First-principles data

Compound, Theory, Remark, Dissociation energy D_0 [eV]
gas-phase dissociation InMe2(CH2SiMe3)⁺ → InMe2 + CH2SiMe3⁺ (rearranged), ωB97M-V//ωB97X-D3(BJ), not checked against measurements, 1.45
gas-phase OH elimination from YI2(OH)⁻ yielding YI2⁻, ωB97M-V//ωB97X-D3(BJ), not checked against measurements, 5.06
gas-phase dissociation BCl2(NEtMe)⁺ → BCl(NEtMe)⁺ + Cl, ωB97M-V//ωB97X-D3(BJ), not checked against measurements, 2.39
fragmentation of gaseous SiHF2I⁺ to SiHF2⁺ and a neutral I atom, ωB97M-V//ωB97X-D3(BJ), not checked against measurements, 1.66